Q: What does r²SCAN give for an O atom (bonded to 1 In, 1 Ga and 1 Zn; 2.95 Å from the defect) at interstitial H (charge -1; as H on metal; nearest metals Zn at 1.6 Å, In at 1.9 Å, In at 2.8 Å, Ga at 3.1 Å and In at 3.4 Å) in amorphous In-Ga-Zn oxide (In:Ga:Zn = 3:2:1) (remark: not checked against measurements; a learned potential made the glass; usually not the lowest form at this charge; includes a lasting rearrangement of the glass; without the cell's charged background, about 0.2 eV higher per unit of positive charge; with the core hole its sign may differ)?
A: The initial-state O 1s binding-energy shift (relative to its element's mean in the defect-free film) is 0.08 eV and the initial-state O 1s binding-energy shift (relative to the same atom without the defect) is 0.09 eV.

Q: What does r²SCAN give for an O atom (bonded to 1 In and 2 Zn; 2.78 Å from the defect) at interstitial H (charge -1; as H on metal; nearest metals In at 1.8 Å, Zn at 2.4 Å, Zn at 2.5 Å, In at 2.8 Å and Zn at 3.0 Å) in amorphous In-Ga-Zn oxide (In:Ga:Zn = 2:1:3) (remark: not checked against measurements; a learned potential made the glass; usually not the lowest form at this charge; without the cell's charged background, about 0.2 eV higher per unit of positive charge; with the core hole its sign may differ)?
A: The initial-state O 1s binding-energy shift (relative to its element's mean in the defect-free film) is -0.25 eV and the initial-state O 1s binding-energy shift (relative to the same atom without the defect) is 0.12 eV.

Task: estimate the r²SCAN result for an O atom (bonded to 1 In and 2 Ga; 3.68 Å from the defect) at an O vacancy (charge +2; the missing O was bonded to 2 In, 1 Ga and 1 Zn; nearest metals In at 2.3 Å, Zn at 2.3 Å, In at 2.9 Å, Ga at 2.9 Å and Ga at 3.4 Å) in amorphous 2:3:1 indium-gallium-zinc oxide (remark: not checked against measurements; a learned potential made the glass; without the cell's charged background, about 0.2 eV higher per unit of positive charge; with the core hole its sign may differ).
Answer: initial-state O 1s binding-energy shift (relative to its element's mean in the defect-free film) 0.18 eV and initial-state O 1s binding-energy shift (relative to the same atom without the defect) 0.52 eV

Task: estimate the r²SCAN result for an O atom (bonded to 1 In and 2 Ga; 3.65 Å from the defect) at an O vacancy (charge +2; the missing O was bonded to 2 In and 1 Ga; nearest metals Ga at 2.0 Å, In at 2.1 Å, In at 2.5 Å, In at 3.0 Å and In at 3.2 Å) in non-crystalline In-Ga oxide of metal composition In:Ga = 1:2 (remark: not checked against measurements; a learned potential made the glass; without the cell's charged background, about 0.2 eV higher per unit of positive charge; with the core hole its sign may differ).
Answer: initial-state O 1s binding-energy shift (relative to its element's mean in the defect-free film) -0.13 eV and initial-state O 1s binding-energy shift (relative to the same atom without the defect) 0.12 eV

Task: estimate the r²SCAN result for an O atom (bonded to 3 Ga; 2.86 Å from the defect) at interstitial H (charge -1; as a hydroxyl; nearest metals Ga at 2.4 Å, Ga at 2.6 Å, Ga at 2.7 Å, Ga at 2.7 Å and Ga at 2.8 Å) in amorphous In-Ga oxide (In:Ga = 1:5) (remark: not checked against measurements; a learned potential made the glass; metals trap two of the electrons, and in HSE06 such forms are almost never as stable as charge +1; without the cell's charged background, about 0.2 eV higher per unit of positive charge; with the core hole its sign may differ).
Answer: initial-state O 1s binding-energy shift (relative to its element's mean in the defect-free film) 0.32 eV and initial-state O 1s binding-energy shift (relative to the same atom without the defect) -0.14 eV

Q: What does r²SCAN give for an O atom (bonded to 4 In; 3.98 Å from the defect) at an O vacancy (charge 0; the missing O was bonded to 1 In and 3 Zn; nearest metals In at 1.9 Å, Zn at 2.0 Å, Zn at 2.3 Å, Zn at 2.4 Å and In at 2.9 Å) in non-crystalline In-Zn oxide of metal composition In:Zn = 1:1 (remark: not checked against measurements; a learned potential made the glass; it may ionize in a larger cell; with the core hole its sign may differ)?
A: The initial-state O 1s binding-energy shift (relative to its element's mean in the defect-free film) is -0.32 eV and the initial-state O 1s binding-energy shift (relative to the same atom without the defect) is -0.14 eV.

Task: estimate the r²SCAN result for an O atom (bonded to 3 In; 3.17 Å from the defect) at interstitial H (charge +1; as a hydroxyl; nearest metals In at 2.6 Å, In at 2.7 Å, In at 3.1 Å, In at 3.3 Å and In at 3.4 Å) in amorphous In2O3 (remark: not checked against measurements; a learned potential made the glass; includes a lasting rearrangement of the glass; without the cell's charged background, about 0.2 eV higher per unit of positive charge; with the core hole its sign may differ).
Answer: initial-state O 1s binding-energy shift (relative to its element's mean in the defect-free film) -0.29 eV and initial-state O 1s binding-energy shift (relative to the same atom without the defect) -0.33 eV

Task: estimate the r²SCAN result for an O atom (bonded to 2 Ga and 1 Zn; 3.68 Å from the defect) at interstitial H (charge -1; as a hydroxyl; nearest metals Zn at 2.3 Å, Zn at 2.4 Å, Ga at 2.6 Å, Zn at 2.9 Å and Ga at 2.9 Å) in non-crystalline Ga-Zn oxide of metal composition Ga:Zn = 1:1 (remark: not checked against measurements; a learned potential made the glass; metals trap two of the electrons; includes a lasting rearrangement of the glass; without the cell's charged background, about 0.2 eV higher per unit of positive charge; with the core hole its sign may differ).
Answer: initial-state O 1s binding-energy shift (relative to its element's mean in the defect-free film) -0.18 eV and initial-state O 1s binding-energy shift (relative to the same atom without the defect) -0.30 eV

Q: What does r²SCAN give for an O atom (bonded to 2 Ga and 1 Zn; 1.71 Å from the defect) at interstitial H (charge -1; as a hydroxyl; nearest metals Ga at 2.5 Å, Zn at 2.5 Å, Zn at 2.5 Å, Zn at 2.6 Å and Ga at 2.7 Å) in non-crystalline Ga-Zn oxide of metal composition Ga:Zn = 2:1 (remark: not checked against measurements; a learned potential made the glass; metals trap two of the electrons; includes a lasting rearrangement of the glass; without the cell's charged background, about 0.2 eV higher per unit of positive charge; with the core hole its sign may differ)?
A: The initial-state O 1s binding-energy shift (relative to its element's mean in the defect-free film) is 0.00 eV and the initial-state O 1s binding-energy shift (relative to the same atom without the defect) is 0.35 eV.

Task: estimate the r²SCAN result for an O atom (bonded to 4 Zn; 3.19 Å from the defect) at interstitial H (charge -1; as H on metal; nearest metals Zn at 1.5 Å, Zn at 2.0 Å, Zn at 2.7 Å, Zn at 2.8 Å and Zn at 3.0 Å) in non-crystalline Ga-Zn oxide of metal composition Ga:Zn = 1:5 (remark: not checked against measurements; a learned potential made the glass; usually not the lowest form at this charge; without the cell's charged background, about 0.2 eV higher per unit of positive charge; with the core hole its sign may differ).
Answer: initial-state O 1s binding-energy shift (relative to its element's mean in the defect-free film) -0.49 eV and initial-state O 1s binding-energy shift (relative to the same atom without the defect) -0.30 eV

Task: estimate the r²SCAN result for an O atom (bonded to 1 In and 3 Zn; 3.14 Å from the defect) at interstitial H (charge -1; as H on metal; nearest metals Zn at 1.7 Å, In at 1.9 Å, Zn at 2.5 Å, Ga at 2.9 Å and In at 3.2 Å) in amorphous 5:1:3 indium-gallium-zinc oxide (remark: not checked against measurements; a learned potential made the glass; usually not the lowest form at this charge; without the cell's charged background, about 0.2 eV higher per unit of positive charge; with the core hole its sign may differ).
Answer: initial-state O 1s binding-energy shift (relative to its element's mean in the defect-free film) -0.11 eV and initial-state O 1s binding-energy shift (relative to the same atom without the defect) -0.08 eV

Task: estimate the r²SCAN result for an O atom (bonded to 3 In and 1 Ga; 2.78 Å from the defect) at an O vacancy holding two H (charge 0; as two H on metals; the missing O was bonded to 2 In and 1 Ga; nearest metals Ga at 1.7 Å, In at 2.2 Å, In at 2.2 Å, In at 3.6 Å and Ga at 3.7 Å) in non-crystalline In-Ga oxide of metal composition In:Ga = 1:1 (remark: not checked against measurements; a learned potential made the glass; with the core hole its sign may differ).
Answer: initial-state O 1s binding-energy shift (relative to its element's mean in the defect-free film) 0.56 eV and initial-state O 1s binding-energy shift (relative to the same atom without the defect) 0.00 eV

Task: estimate the r²SCAN result for an O atom (bonded to 1 In, 2 Ga and 1 Zn; 2.75 Å from the defect) at an O vacancy with one H 2.6 Å away (charge -1; as H on metal; the missing O was bonded to 1 In, 1 Ga and 1 Zn; the metals nearest to the vacant site are In at 1.5 Å, Ga at 1.6 Å, Ga at 2.6 Å, Ga at 3.5 Å and Ga at 3.6 Å) in amorphous InGaZnO4 (remark: not checked against measurements; a learned potential made the glass; the structure isn't a minimum in HSE06; metals trap two of the electrons, and in HSE06 such forms are almost never as stable as charge +1; without the cell's charged background, about 0.2 eV higher per unit of positive charge; with the core hole its sign may differ).
Answer: initial-state O 1s binding-energy shift (relative to its element's mean in the defect-free film) 0.08 eV and initial-state O 1s binding-energy shift (relative to the same atom without the defect) -0.15 eV

Task: estimate the r²SCAN result for an O atom (of a hydroxyl; neighbours In at 2.23 Å (which has 6 O), In at 2.30 Å (6 O), In at 2.48 Å (6 O); H at 0.974 Å; 0.97 Å from the defect) at interstitial H (charge +1; as a hydroxyl; nearest metals In at 2.6 Å, Zn at 2.7 Å, In at 2.8 Å, In at 2.8 Å and Ga at 2.9 Å) in amorphous 5:1:6 indium-gallium-zinc oxide (remark: not checked against measurements; a learned potential made the glass; without the cell's charged background, about 0.2 eV higher per unit of positive charge; with the core hole its sign may differ).
Answer: initial-state O 1s binding-energy shift (relative to its element's mean in the defect-free film) 0.71 eV and initial-state O 1s binding-energy shift (relative to the same atom without the defect) 0.94 eV

Q: What does r²SCAN give for an O atom (bonded to 1 In, 1 Ga and 2 Zn; 2.86 Å from the defect) at an O vacancy (charge +2; the missing O was bonded to 1 Ga and 2 Zn; nearest metals Zn at 1.8 Å, Ga at 2.4 Å, Zn at 2.5 Å, Zn at 2.7 Å and Ga at 2.8 Å) in amorphous 1:3:6 indium-gallium-zinc oxide (remark: not checked against measurements; a learned potential made the glass; includes a lasting rearrangement of the glass; without the cell's charged background, about 0.2 eV higher per unit of positive charge; with the core hole its sign may differ)?
A: The initial-state O 1s binding-energy shift (relative to its element's mean in the defect-free film) is 0.56 eV and the initial-state O 1s binding-energy shift (relative to the same atom without the defect) is 0.10 eV.

Task: estimate the r²SCAN result for an O atom (bonded to 4 In; 3.96 Å from the defect) at two interstitial H from a split H2 (charge 0; as one H on metal and a hydroxyl; the metals nearest to either H are In at 1.8 Å, Zn at 2.3 Å, In at 2.6 Å, In at 2.8 Å and In at 3.2 Å) in amorphous In-Zn oxide (In:Zn = 5:1) (remark: not checked against measurements; a learned potential made the glass; with the core hole its sign may differ).
Answer: initial-state O 1s binding-energy shift (relative to its element's mean in the defect-free film) 0.21 eV and initial-state O 1s binding-energy shift (relative to the same atom without the defect) 0.04 eV

Q: What does r²SCAN give for an O atom (bonded to 3 In and 1 Zn; 3.29 Å from the defect) at two interstitial H from a split H2 (charge 0; as one H on metal and a hydroxyl; the metals nearest to either H are Zn at 1.6 Å, Zn at 1.9 Å, Ga at 2.3 Å, Zn at 2.5 Å and In at 2.7 Å) in amorphous 3:1:2 indium-gallium-zinc oxide (remark: not checked against measurements; a learned potential made the glass; includes a lasting rearrangement of the glass; with the core hole its sign may differ)?
A: The initial-state O 1s binding-energy shift (relative to its element's mean in the defect-free film) is -0.28 eV and the initial-state O 1s binding-energy shift (relative to the same atom without the defect) is -0.07 eV.

Task: estimate the r²SCAN result for an O atom (bonded to 1 In and 2 Ga; 2.47 Å from the defect) at an O vacancy holding one H (charge +1; as H on metal; the missing O was bonded to 1 In and 3 Ga; nearest metals Ga at 1.9 Å, Ga at 2.1 Å, Ga at 2.5 Å, In at 2.5 Å and Ga at 3.2 Å) in amorphous 1:4:1 indium-gallium-zinc oxide (remark: not checked against measurements; a learned potential made the glass; without the cell's charged background, about 0.2 eV higher per unit of positive charge; with the core hole its sign may differ).
Answer: initial-state O 1s binding-energy shift (relative to its element's mean in the defect-free film) 0.34 eV and initial-state O 1s binding-energy shift (relative to the same atom without the defect) 0.29 eV

Task: estimate the r²SCAN result for an O atom (of a hydroxyl; neighbours Zn at 2.03 Å (which has 5 O), Zn at 2.19 Å (3 O), Zn at 2.19 Å (5 O); H at 0.977 Å; 0.98 Å from the defect) at interstitial H (charge -1; as a hydroxyl; nearest metals Zn at 2.5 Å, Zn at 2.6 Å, Zn at 2.7 Å, Zn at 2.7 Å and Zn at 2.8 Å) in non-crystalline In-Zn oxide of metal composition In:Zn = 1:3 (remark: not checked against measurements; a learned potential made the glass; it may ionize in a larger cell; metals trap two of the electrons, and in HSE06 such forms are almost never as stable as charge +1; includes a lasting rearrangement of the glass; without the cell's charged background, about 0.2 eV higher per unit of positive charge; with the core hole its sign may differ).
Answer: initial-state O 1s binding-energy shift (relative to its element's mean in the defect-free film) 0.43 eV and initial-state O 1s binding-energy shift (relative to the same atom without the defect) 0.13 eV

Task: estimate the r²SCAN result for an O atom (bonded to 2 In and 1 Ga; 3.47 Å from the defect) at an O vacancy holding one H (charge -1; as H on metal; the missing O was bonded to 3 In and 1 Ga; nearest metals In at 1.8 Å, Ga at 1.9 Å, In at 2.4 Å, In at 2.8 Å and In at 3.4 Å) in amorphous In-Ga-Zn oxide (In:Ga:Zn = 10:1:1) (remark: not checked against measurements; a learned potential made the glass; it may ionize in a larger cell; metals trap two of the electrons, and in HSE06 such forms are almost never as stable as charge +1; without the cell's charged background, about 0.2 eV higher per unit of positive charge; with the core hole its sign may differ).
Answer: initial-state O 1s binding-energy shift (relative to its element's mean in the defect-free film) -0.02 eV and initial-state O 1s binding-energy shift (relative to the same atom without the defect) -0.30 eV

Q: What does r²SCAN give for an O atom (bonded to 1 In and 3 Zn; 3.01 Å from the defect) at interstitial H (charge -1; as a hydroxyl; nearest metals Zn at 2.5 Å, In at 2.8 Å, Zn at 2.9 Å, Zn at 3.1 Å and In at 3.1 Å) in non-crystalline In-Zn oxide of metal composition In:Zn = 1:2 (remark: not checked against measurements; a learned potential made the glass; it may ionize in a larger cell; metals trap two of the electrons, and in HSE06 such forms are almost never as stable as charge +1; without the cell's charged background, about 0.2 eV higher per unit of positive charge; with the core hole its sign may differ)?
A: The initial-state O 1s binding-energy shift (relative to its element's mean in the defect-free film) is -0.09 eV and the initial-state O 1s binding-energy shift (relative to the same atom without the defect) is 0.04 eV.

Q: What does r²SCAN give for an O atom (bonded to 3 Ga; 3.59 Å from the defect) at an O vacancy holding one H (charge +1; as H on metal; the missing O was bonded to 3 Ga; nearest metals Ga at 1.7 Å, Ga at 2.1 Å, Ga at 2.3 Å, Ga at 3.3 Å and Ga at 3.3 Å) in amorphous Ga2O3 (remark: not checked against measurements; a learned potential made the glass; without the cell's charged background, about 0.2 eV higher per unit of positive charge; with the core hole its sign may differ)?
A: The initial-state O 1s binding-energy shift (relative to its element's mean in the defect-free film) is 0.14 eV and the initial-state O 1s binding-energy shift (relative to the same atom without the defect) is 0.13 eV.

Task: estimate the r²SCAN result for an O atom (bonded to 2 In and 1 Ga; 2.84 Å from the defect) at interstitial H (charge +1; as a hydroxyl; nearest metals In at 2.3 Å, Ga at 2.4 Å, Ga at 2.7 Å, In at 3.0 Å and In at 3.2 Å) in non-crystalline In-Ga oxide of metal composition In:Ga = 2:1 (remark: not checked against measurements; a learned potential made the glass; without the cell's charged background, about 0.2 eV higher per unit of positive charge; with the core hole its sign may differ).
Answer: initial-state O 1s binding-energy shift (relative to its element's mean in the defect-free film) -0.61 eV and initial-state O 1s binding-energy shift (relative to the same atom without the defect) -0.01 eV

Q: What does r²SCAN give for an O atom (bonded to 4 Zn; 3.74 Å from the defect) at interstitial H (charge -1; as a hydroxyl; nearest metals Zn at 2.5 Å, Zn at 2.6 Å, Zn at 2.6 Å, Zn at 2.7 Å and In at 2.7 Å) in non-crystalline In-Zn oxide of metal composition In:Zn = 1:5 (remark: not checked against measurements; a learned potential made the glass; it may ionize in a larger cell; metals trap two of the electrons, and in HSE06 such forms are almost never as stable as charge +1; includes a lasting rearrangement of the glass; without the cell's charged background, about 0.2 eV higher per unit of positive charge; with the core hole its sign may differ)?
A: The initial-state O 1s binding-energy shift (relative to its element's mean in the defect-free film) is 0.15 eV and the initial-state O 1s binding-energy shift (relative to the same atom without the defect) is 0.06 eV.